First-principles data

At the PET-OMat-S (machine-learned potential) level, rhombohedral ordered InAs0.4Sb0.6 (#160) shows a C44 of 16.04 GPa, a ν_H of 0.297, a theoretical Vickers hardness (H_v, empirical model) of 2.831 GPa, a longitudinal sound velocity v_l (polycrystalline) of 3.478 km s⁻¹, a S-wave velocity of the polycrystalline material of 1.870 km s⁻¹ and a Θ_D (elastic) of 192.4 K. According to PET-OMAD-S (machine-learned potential), rhombohedral ordered Zr0.5Ti0.5Ta6 (#148) has a C44 of 22.12 GPa, a Γ-point frequency of the computational cell's topmost phonon branch of 200.8 cm⁻¹ and a ΔE_mix vs. R-3 TiTa6 and R-3 ZrTa6 of 1.647 meV atom⁻¹. According to PET-MAD-S 1.6 (machine-learned potential), rhombohedral Pt2Cu3 (#166) has a C44 of 55.20 GPa. According to PET-MAD-S 1.6 (machine-learned potential), rhombohedral MgPbSSe (#160) has a C44 of 38.68 GPa, a ν_H of 0.262, a longitudinal sound velocity v_l (polycrystalline) of 4.111 km s⁻¹, a S-wave velocity of the polycrystalline material of 2.333 km s⁻¹ and a Θ_D (elastic) of 269.9 K. According to EAM (force field), Co5Cu (P-62m) has a C44 of 61.50 GPa and a ν_H of 0.336. As measured, LiTaO3 (R3c) has a C44 of 94 GPa (single crystal, 298 K), a Poisson's ratio of 0.207 (trigonal, 298 K, Hill average of measured adiabatic single-crystal elastic constants), a longitudinal speed of sound of 6.2 km/s (single crystal), a transverse speed of sound of 3.6 km/s and a Debye temperature of 452 K (diffraction, tantalum-rich crystal, X-ray Debye-Waller factor). According to DFT (r2SCAN), ferroelectric LiTaO3 (R3c) has a C44 of 95.65 GPa, a ν_H of 0.218, a longitudinal sound velocity v_l (polycrystalline) of 5.882 km s⁻¹, a S-wave velocity of the polycrystalline material of 3.532 km s⁻¹ and a Θ_D (elastic) of 531.0 K. According to DFT-PBEsol, CdAs2 (I4122) has a C44 of 31.77 GPa and a ν_H of 0.303. At the MACE-MPA-0+D3(BJ) (machine-learned potential) level, rhombohedral MgZn5O6 (#146) shows a C44 of 35.56 GPa and a ν_H of 0.369. At the DFT-PBE level, BeHg2Zn2Te5 (R3m) shows a C44 of 15.90 GPa. At the PET-MAD-S 1.6 (machine-learned potential) level, TaNbN (P31m) shows a C44 of 123.6 GPa and a ν_H of 0.307. At the PET-MAD-S 1.6 (machine-learned potential) level, GaIn2H9 (P-3m1) shows a C44 of 43.03 GPa and a Γ-point frequency of the computational cell's topmost phonon branch of 1768 cm⁻¹. Experiment gives TlInTe2 (I4/mcm) a Debye temperature of 148 K (TlSe type). According to DFT-PBE, tetragonal TlInTe2 (I4/mcm) has a C44 of 10.57 GPa, a ν_H of 0.267, a longitudinal sound velocity v_l (polycrystalline) of 2.208 km s⁻¹, a S-wave velocity of the polycrystalline material of 1.244 km s⁻¹ and a Θ_D (elastic) of 126.3 K.